Calculated properties

compound & space group & method & result \\
\hline
calcium zinc tungsten oxide (CaZn$_3$W$_4$O$_{16}$) & P2 & r²SCAN & low-frequency dielectric constant 17.8 \\
BaCa intermetallic & R$\bar{3}$m & r²SCAN & atomic volume 52.9 Å^3/atom \\